PBEsol+DMFT gives vanadium telluride (VTe₂) (P6₃mc, No. 186) a maximum long-time d-shell magnetic moment in the paramagnetic phase of 0.923 Bohr magnetons, a maximum short-time (τ = 0) d-shell moment of 2.108 Bohr magnetons and a mass enhancement m*/m of 1.889.
PBEsol+DMFT gives LiMgFeO3 (Imm2) (-0.75% uniaxial strain along [001]) a maximum long-time d-shell magnetic moment in the paramagnetic phase of 4.702 Bohr magnetons and a maximum short-time (τ = 0) d-shell moment of 4.728 Bohr magnetons.
PBEsol+DMFT gives Co₂Cr₄CAs (P3̄m1, No. 164) (fixed Cr₄Zn₂CAs cell) a maximum long-time d-shell magnetic moment in the paramagnetic phase of 1.742 Bohr magnetons, a maximum short-time (τ = 0) d-shell moment of 2.721 Bohr magnetons and a mass enhancement m*/m of 2.234.
PBEsol+DMFT gives Al₂CuO₄ spinel (under uniaxial strain of +1% in the [111] direction, other dimensions fixed) a maximum long-time d-shell magnetic moment in the paramagnetic phase of 0.947 Bohr magnetons and a maximum short-time (τ = 0) d-shell moment of 0.975 Bohr magnetons.
PBEsol+DMFT gives FePTe₄ (C2/m, No. 12) a maximum long-time d-shell magnetic moment in the paramagnetic phase of 0.718 Bohr magnetons, a maximum short-time (τ = 0) d-shell moment of 1.805 Bohr magnetons and a mass enhancement m*/m of 1.594.
PBEsol+DMFT gives the Fe-Ni compound Fe₇Ni₂ (P3̄m1, No. 164) (+3.6% isotropic strain within the (0001) plane) a maximum long-time d-shell magnetic moment in the paramagnetic phase of 2.220 Bohr magnetons and a maximum short-time (τ = 0) d-shell moment of 2.574 Bohr magnetons.
PBEsol+DMFT gives Ni2GeO4 (Fd-3m) (+3% uniaxial strain along [110], other dimensions held) a maximum long-time d-shell magnetic moment in the paramagnetic phase of 1.882 Bohr magnetons and a maximum short-time (τ = 0) d-shell moment of 1.914 Bohr magnetons.
PBEsol+DMFT gives Cr4CP3 (C2) a maximum long-time d-shell magnetic moment in the paramagnetic phase of 0.362 Bohr magnetons, a maximum short-time (τ = 0) d-shell moment of 1.961 Bohr magnetons and a mass enhancement m*/m of 1.328.
PBEsol+DMFT predicts that the Ta-Nb-Pt compound TaNbPt (P4/nmm, No. 129) has a maximum long-time d-shell magnetic moment in the paramagnetic phase of 0.090 Bohr magnetons, a maximum short-time (τ = 0) d-shell moment of 1.724 Bohr magnetons and a mass enhancement m*/m of 1.046.
PBEsol+DMFT predicts that the Nb-Au-Co compound NbAu₂Co (P4/mmm, No. 123) has a maximum long-time d-shell magnetic moment in the paramagnetic phase of 0.552 Bohr magnetons, a maximum short-time (τ = 0) d-shell moment of 1.855 Bohr magnetons and a mass enhancement m*/m of 1.485.
PBEsol+DMFT gives chromium aluminum fluoride (CrAlF₆) (Fm3̄m, No. 225) a maximum long-time d-shell magnetic moment in the paramagnetic phase of 2.939 Bohr magnetons and a maximum short-time (τ = 0) d-shell moment of 3.019 Bohr magnetons.
PBEsol+DMFT gives manganese cobalt silicide (MnCoSi) (I4mm, No. 107) (fixed MnCoGe cell) a maximum long-time d-shell magnetic moment in the paramagnetic phase of 2.361 Bohr magnetons and a maximum short-time (τ = 0) d-shell moment of 2.869 Bohr magnetons.
PBEsol+DMFT predicts that titanium manganese selenide (TiMnSe₈) (P422, No. 89) has a maximum long-time d-shell magnetic moment in the paramagnetic phase of 1.018 Bohr magnetons, a maximum short-time (τ = 0) d-shell moment of 2.166 Bohr magnetons and a mass enhancement m*/m of 1.632.
PBEsol+DMFT predicts that WMo2S2Se4 (Cm) has a maximum long-time d-shell magnetic moment in the paramagnetic phase of 0.052 Bohr magnetons and a maximum short-time (τ = 0) d-shell moment of 1.751 Bohr magnetons.
PBEsol+DMFT predicts that hafnium zirconium vanadium nitride (HfZr₂VN₄) (Cm, No. 8) (under uniaxial strain of -1.5% in the [100] direction) has a maximum long-time d-shell magnetic moment in the paramagnetic phase of 1.879 Bohr magnetons and a maximum short-time (τ = 0) d-shell moment of 2.393 Bohr magnetons.
PBEsol+DMFT gives indium nickel arsenide (In₂Ni₃As) (R3̄m, No. 166) a maximum long-time d-shell magnetic moment in the paramagnetic phase of 0.055 Bohr magnetons, a maximum short-time (τ = 0) d-shell moment of 0.965 Bohr magnetons and a mass enhancement m*/m of 1.269.
PBEsol+DMFT gives palladium tin phosphide (PdSn₃P₄) (Amm2, No. 38) a maximum long-time d-shell magnetic moment in the paramagnetic phase of 0.023 Bohr magnetons, a maximum short-time (τ = 0) d-shell moment of 0.751 Bohr magnetons and a mass enhancement m*/m of 1.010.
PBEsol+DMFT predicts that iron gallium silicide (Fe₅GaSi₂) (I4/mmm, No. 139) (fixed Fe₅GaGe₂ cell) has a maximum long-time d-shell magnetic moment in the paramagnetic phase of 2.267 Bohr magnetons and a maximum short-time (τ = 0) d-shell moment of 2.556 Bohr magnetons.
PBEsol+DMFT predicts that copper iron aluminum oxide (Cu₂FeAlO₄) (P312, No. 149) has a maximum long-time d-shell magnetic moment in the paramagnetic phase of 4.755 Bohr magnetons and a maximum short-time (τ = 0) d-shell moment of 4.779 Bohr magnetons.
PBEsol+DMFT gives CoPb₂TeO₆ (R3̄, No. 148) (under uniaxial strain of +3.6% in the [0001] direction, other dimensions fixed) a maximum long-time d-shell magnetic moment in the paramagnetic phase of 2.869 Bohr magnetons and a maximum short-time (τ = 0) d-shell moment of 2.894 Bohr magnetons.
PBEsol+DMFT predicts that the Sc-Co-Ag compound Sc₄CoAg₃ (P4/mmm, No. 123) (under uniaxial strain of +2.4% in the [001] direction) has a maximum long-time d-shell magnetic moment in the paramagnetic phase of 0.331 Bohr magnetons, a maximum short-time (τ = 0) d-shell moment of 1.458 Bohr magnetons and a mass enhancement m*/m of 1.154.
PBEsol+DMFT predicts that the Hf-Ti-Co-In compound HfTiCoIn (P4mm, No. 99) has a maximum long-time d-shell magnetic moment in the paramagnetic phase of 0.434 Bohr magnetons, a maximum short-time (τ = 0) d-shell moment of 1.648 Bohr magnetons and a mass enhancement m*/m of 1.368.
PBEsol+DMFT predicts that the Mn-Fe-Pt compound Mn₂Fe₃Pt₅ (P4/mmm, No. 123) (remark: not the ground state) has a maximum long-time d-shell magnetic moment in the paramagnetic phase of 3.798 Bohr magnetons and a maximum short-time (τ = 0) d-shell moment of 3.926 Bohr magnetons.
PBEsol+DMFT predicts that Sr2VGeO6 (Fm-3m) (+0.75% shear strain between [001] and [110]) has a maximum long-time d-shell magnetic moment in the paramagnetic phase of 0.987 Bohr magnetons and a maximum short-time (τ = 0) d-shell moment of 1.540 Bohr magnetons.
PBEsol+DMFT predicts that the Fe-Co-Pt compound Fe₃Co₃Pt₂ (Fmmm, No. 69) (-1.5% isotropic strain within the (010) plane) has a maximum long-time d-shell magnetic moment in the paramagnetic phase of 2.198 Bohr magnetons and a maximum short-time (τ = 0) d-shell moment of 2.598 Bohr magnetons.
PBEsol+DMFT gives Co4Pt5Zn (P4/mmm) a maximum long-time d-shell magnetic moment in the paramagnetic phase of 1.332 Bohr magnetons, a maximum short-time (τ = 0) d-shell moment of 1.826 Bohr magnetons and a mass enhancement m*/m of 2.940.
PBEsol+DMFT gives the Gd-Mn-Ru-Pb compound GdMnRuPb₂ (I4̄m2, No. 119) a maximum long-time d-shell magnetic moment in the paramagnetic phase of 3.495 Bohr magnetons and a maximum short-time (τ = 0) d-shell moment of 3.651 Bohr magnetons.
PBEsol+DMFT gives Cu2Sb-type MnAlGe (P4/nmm) (+1% uniaxial strain along [100], other dimensions held) a maximum long-time d-shell magnetic moment in the paramagnetic phase of 1.825 Bohr magnetons and a maximum short-time (τ = 0) d-shell moment of 2.505 Bohr magnetons.
PBEsol+DMFT gives the Zr-V compound Zr₈V (I4/mmm, No. 139) (ε_biax = +3% in the (001) plane, all other strains zero) a maximum long-time d-shell magnetic moment in the paramagnetic phase of 1.902 Bohr magnetons and a maximum short-time (τ = 0) d-shell moment of 2.556 Bohr magnetons.
PBEsol+DMFT gives the Sc-Nb-Mn-Fe compound ScNbMnFe (P4₂/mmc, No. 131) (ε_biax = +4.5% in the (001) plane, all other strains zero) a maximum long-time d-shell magnetic moment in the paramagnetic phase of 1.063 Bohr magnetons, a maximum short-time (τ = 0) d-shell moment of 2.170 Bohr magnetons and a mass enhancement m*/m of 1.913.
PBEsol+DMFT predicts that tin vanadium platinum selenide (SnVPt₂Se₈) (P2/m, No. 10) has a maximum long-time d-shell magnetic moment in the paramagnetic phase of 1.503 Bohr magnetons, a maximum short-time (τ = 0) d-shell moment of 2.188 Bohr magnetons and a mass enhancement m*/m of 2.505.
PBEsol+DMFT gives iron boride (Fe₃B) (Pnma, No. 62) (+1% isotropic strain within the (010) plane) a maximum long-time d-shell magnetic moment in the paramagnetic phase of 1.333 Bohr magnetons, a maximum short-time (τ = 0) d-shell moment of 2.139 Bohr magnetons and a mass enhancement m*/m of 2.441.